formula, space group, system, method, remark, electron affinity [eV]
ZnBeS2, Pna21, "(110) surface, ending in BeS over BeS, from the bulk band edges", HSE06, -, 2.33
LaY(AsO4)2, I-4, "(112) surface, ending in O over O, from the bulk band edges", HSE06, -, 2.51
Y3Gd5O12(101) surface, I212121, "GdO3 termination above 2 Gd, from the bulk band edges", r2SCAN, -, 0.68
Cr2MnAg2Se6(001) surface, C2/m, "a half layer of Ag termination above 3 Se, from the bulk band edges", r2SCAN, -, 3.85
Ir2SrP2(0001) surface, P3221, "P termination above SrIr, from the bulk band edges", HSE06, -, 3.11
ullmannite-type IrSbSe(210) surface, -, "Sb termination above Ir, from the bulk band edges", r2SCAN, -, 3.94
ZnBe2Se3, Cc, "(101) surface, ending in Se over ZnBe2Se, from the bulk band edges", r2SCAN, -, 2.90
perovskite CrMn2SbO6(010) surface, -, "2 O termination above MnO, from the bulk band edges", HSE06, -, 2.71
yavapaiite-type BaZrP2O8(001) surface, -, "a half layer of Ba termination above O, from the bulk band edges", HSE06, -, -0.69
V3Ga2MgO8(110) surface, C2/m, "V termination above Ga, from the bulk band edges", r2SCAN, -, 3.92
Sn2CdBeAs4(001) surface, I-4, "a half layer of CdSn termination above 2 As, from the bulk band edges", HSE06, -, 3.57
RuNiCa2O6(001) surface, C2/m, "a half layer of Ni termination above O, from the bulk band edges", r2SCAN, -, 4.28
tricalcium aluminate(103) surface, I4/mmm, "O termination above Ca, from the bulk band edges", HSE06, -, 1.94
monoclinic barium disilicate(100) surface, -, "a half layer of O termination above a half layer of SiO, a half layer of SiO, a half layer of O and O, from the bulk band edges", HSE06, -, 1.95
KF·2H2O(100) surface, Pmc21, "F0.5H2O (out of FH2O) termination above H, from the bulk band edges", HSE06, -, 0.71
AlBiBa2S5(100) surface, Cmc21, "AlBiBa2S5 termination above AlBiBa2S5, from the bulk band edges", r²SCAN+rVV10, -, 2.65
ordered Ge0.5Si0.5O2(112) surface, I-4, "O termination above 2 O, from the bulk band edges", r2SCAN, -, 4.37
o-zirconium(IV) nitride(101) surface, -, "ZrN termination above N, from the bulk band edges", r2SCAN, -, 3.33
MgCd2ZnTe4, I-4, "(102) surface, ending in MgCd2ZnTe3 over Te, from the bulk band edges", HSE06, -, 3.76
Sb3AsTe6(10-1) surface, P21/m, "Te termination above As, Te and Sb, from the bulk band edges", HSE06, -, 4.54
Rb3BP2(110) surface, C2/c, "RbP termination above Rb, from the bulk band edges", r²SCAN+rVV10, -, 0.94
Fe(BF4)2, C2/m, "(100) surface, ending in half a plane of F over B, half a plane of F and 2 F, from the bulk band edges", r²SCAN+U+rVV10, -, 5.02
ordered Sb2Se1.5S1.5(010) surface, Pmc21, "S termination above Sb, Se, Se and Sb, from the bulk band edges", r²SCAN+rVV10, -, 4.85
ErKTe2(10-11) surface, R-3m, "a half layer of K termination above Te, from the bulk band edges", HSE06, 4f levels left out, 2.62
C12H8Ca2O6(011) surface, P21/c, "O (out of HO) termination above H, H (out of HO) and O, from the bulk band edges", HSE06, -, 2.59
BeZnTe2(010) surface, Pmn21, "BeTe termination above BeTe, from the bulk band edges", HSE06, -, 2.96
PbCrO4B(101) surface, Pnma, "O termination above B, Pb, 2 O, Pb and O, from the bulk band edges", HSE06, -, 3.16
C12H10MgO5S(010) surface, C2/c, "2 H termination above C2H2, from the bulk band edges", r²SCAN+rVV10, -, 1.40
Sn2BF7(101) surface, Pnma, "2 F termination above B, from the bulk band edges", r²SCAN+rVV10, -, 2.55
CuBaSeF(102) surface, P4/nmm, "CuF termination above Ba, from the bulk band edges", r2SCAN, -, 1.66
IrSbS(001) surface, Pca21, "S termination above Ir, from the bulk band edges", HSE06, -, 3.76
Cd2SnGeP4, I-4, "(001) surface, ending in half a plane of P over CdSn, from the bulk band edges", HSE06, -, 4.20